Calculated properties

## scandium niobium hydride ScNbH2 (Pmmm), (100)-plane biaxial strain: +2.4%
PET-MAD-S 1.6 (machine-learned potential) results
remark: without LO-TO splitting
highest zone-center phonon frequency: 1488 cm⁻¹

## LaBiAl2O6 (I-42m)
HSE06@PBE results
calculated band gap: 3.86 eV

## WMoO6, sheet, -3% biaxial strain in its plane
PBE results
mean in-plane stress, positive in tension: -7.637 N/m

## Mg6S3SeTe2 (P3m1)
r2SCAN+D3(BJ) results
remark: doubtful: it includes the strain energy of another functional's geometry
formation energy: -1.39 eV per atom